First-principles data

Compound  Symmetry  Case  Functional  Remark  net magnetic moment μ [μ_B/atom]
Mn1 Pb1 Sc1  P63/mmc, No. 194  -  rev-vdW-DF2  -  0.92
Ge1 Ti3 Zn2  P4/mmm, No. 123  -  HSE  -  0.27
S2 Te2 Ti1 W1  P-6m2, No. 187  -1% strain applied along the [11-20] axis  optB88-vdW  doubtful: the cells may be in different spin or electronic states, so their differences needn't come from the stated change  0.02
SrRuO4F  C2/m  on the lattice of CaRuO4F  HSE  -  0.14
EuCuGe3  I4mm  -  vdW-DF2  -  1.38
Fe4 Ti1 Zr1  F-43m, No. 216  -  AM05+SOC  doubtful  1.04
2H-vanadium diselenide  -  -  rVV10  -  0.31
Al1 Co2 Ni1 Pt2  P4mm, No. 99  -  r²SCAN  -  0.65